## GeSnSiN4 [I212121, orthorhombic]
SevenNet-l3i5 (machine-learned potential) results
remark: doubtful: the cell and its end members may not have kept one structure
alloy formation enthalpy from the I-42d parent compounds GeSi2N4 and GeSn2N4: 9.517 meV per atom